First-principles data

PBE0-D3(BJ)//ωB97X-D3(BJ) run on gas-phase dissociative attachment (e + Ir(SiH3)(CO)4 → SiH3⁻ + Ir(CO)4) (remark: not checked against measurements) finished: thermochemical threshold energy at 0 K = 1.50 eV
r2SCAN-D4//ωB97X-D3(BJ) run on the gas-phase dissociative ionization e⁻ + HfCl4 → HfCl3⁺ + Cl + 2 e⁻ (remark: not checked against measurements) finished: thermochemical threshold energy at 0 K = 13.02 eV
ωB97M-V//ωB97X-D3(BJ) run on gas-phase dissociative ionization e⁻ + AsEt → As⁺ + C2H5 + 2 e⁻ (remark: not checked against measurements; an atom's spin-orbit lowering may be too small) finished: thermochemical threshold energy at 0 K = 11.87 eV
B2GP-PLYP-D3(BJ)//ωB97X-D3(BJ) run on dissociative electron attachment to gas-phase SiF(OH)2 producing SiF(OH)⁻ and OH (remark: not checked against measurements) finished: thermochemical threshold energy at 0 K = 3.50 eV
r2SCAN-D4//ωB97X-D3(BJ) run on gas-phase ion-pair formation e⁻ + SiMe(NEt2) → Si(NEt2)⁺ + CH3⁻ + e⁻ (remark: not checked against measurements) finished: thermochemical threshold energy at 0 K = 9.13 eV
ωB97M-V//ωB97X-D3(BJ) run on the gas-phase dissociative ionization e⁻ + ZrH3(SH) → ZrH3 + SH⁺ + 2 e⁻ (remark: not checked against measurements) finished: thermochemical threshold energy at 0 K = 14.39 eV
B2GP-PLYP-D3(BJ)//ωB97X-D3(BJ) run on gas-phase dissociative electron attachment e⁻ + Bi(NMe2)3 → Bi(NMe2)2 + NMe2⁻ (remark: not checked against measurements) finished: thermochemical threshold energy at 0 K = 1.52 eV
r2SCAN-D4//ωB97X-D3(BJ) run on dissociative electron attachment to gas-phase NbF5(NH3) giving NbF4(NH3)⁻ (a weakly bound complex of fragments) + F (remark: not checked against measurements) finished: thermochemical threshold energy at 0 K = 5.11 eV
B2GP-PLYP-D3(BJ)//ωB97X-D3(BJ) run on the gas-phase dissociative electron attachment e⁻ + CoH(CO)4 → Co(CO)4⁻ + H (remark: not checked against measurements; the double hybrid and the other functionals disagree) finished: thermochemical threshold energy at 0 K = -2.35 eV
B2GP-PLYP-D3(BJ)//ωB97X-D3(BJ) run on gas-phase dissociative ionization e⁻ + Htfac → CH3C(O)CHCCF3 + OH⁺ + 2 e⁻, parent molecule: trifluoroacetylacetone (enol) (remark: this method's mean absolute error is over its lab check's limit) finished: thermochemical threshold energy at 0 K = 18.07 eV
B2GP-PLYP-D3(BJ)//ωB97X-D3(BJ) run on gas-phase dissociative ionization e⁻ + SiMe3(SMe) → SiMe3⁺ + SMe + 2 e⁻ (remark: not checked against measurements) finished: thermochemical threshold energy at 0 K = 9.97 eV
B2GP-PLYP-D3(BJ)//ωB97X-D3(BJ) run on gas-phase electron-impact dissociative ionization e + AsCl2(SH) → AsCl2⁺ + SH + 2e (remark: not checked against measurements) finished: thermochemical threshold energy at 0 K = 11.06 eV
PBE0-D3(BJ)//ωB97X-D3(BJ) run on gas-phase dissociative electron attachment e⁻ + ZnH(OSiMe3) → Zn(OSiMe3) + H⁻ (remark: not checked against measurements) finished: thermochemical threshold energy at 0 K = 2.77 eV
PBE0-D3(BJ)//ωB97X-D3(BJ) run on gas-phase dissociative electron attachment e⁻ + MeCN → CN + CH3⁻, parent molecule: acetonitrile (remark: not checked against measurements) finished: thermochemical threshold energy at 0 K = 5.48 eV
ωB97M-V//ωB97X-D3(BJ) run on breakup of a free Ga(NH2) molecule into atomic gallium and NH2⁻ on electron capture (remark: not checked against measurements) finished: thermochemical threshold energy at 0 K = 2.99 eV
CCSD(T)//ωB97X-D3(BJ) run on gas-phase dissociative ionization e⁻ + MoCpCl → MoCl⁺ + Cp + 2 e⁻ (remark: not checked against measurements) finished: thermochemical threshold energy at 0 K = 12.18 eV
B2GP-PLYP-D3(BJ)//ωB97X-D3(BJ) run on the gas-phase dissociative ionization e⁻ + TaOI → TaI⁺ + O + 2 e⁻ (remark: not checked against measurements; a ground state's spin is unsure) finished: thermochemical threshold energy at 0 K = 15.37 eV
r2SCAN-D4//ωB97X-D3(BJ) run on gas-phase ion-pair dissociation e⁻ + PtCl3 → PtCl2⁺ + Cl⁻ + e⁻ (remark: not checked against measurements) finished: thermochemical threshold energy at 0 K = 8.87 eV
ωB97M-V//ωB97X-D3(BJ) run on reaction SiOCl(g) + e⁻ → SiCl⁺(g) + O(g) + 2e⁻ (remark: not checked against measurements) finished: thermochemical threshold energy at 0 K = 12.67 eV
r2SCAN-D4//ωB97X-D3(BJ) run on process MoClBr2(g) + e⁻ → MoClBr(g) + Br⁺(g) + 2e⁻ (remark: not checked against measurements) finished: thermochemical threshold energy at 0 K = 15.25 eV
PBE0-D3(BJ)//ωB97X-D3(BJ) run on dissociative electron attachment to gas-phase WF2 yielding WF⁻ + F (remark: not checked against measurements; a ground state's spin is unsure) finished: thermochemical threshold energy at 0 K = 4.98 eV
B2GP-PLYP-D3(BJ)//ωB97X-D3(BJ) run on dissociative attachment (e + ZrH → Zr + H⁻, gas phase) (remark: not checked against measurements; a ground state's spin is unsure; an atom's spin-orbit lowering may be too small) finished: thermochemical threshold energy at 0 K = 1.88 eV
PBE0-D3(BJ)//ωB97X-D3(BJ) run on gas-phase dissociative electron attachment e⁻ + MgH(vinyl) → Mg(vinyl)⁻ + H (remark: not checked against measurements) finished: thermochemical threshold energy at 0 K = 1.85 eV
r2SCAN-D4//ωB97X-D3(BJ) run on gas-phase dissociative electron attachment e⁻ + IrCp(CO)(NMe3) → IrCp(NMe3)⁻ (rearranged) + CO (remark: not checked against measurements) finished: thermochemical threshold energy at 0 K = 2.84 eV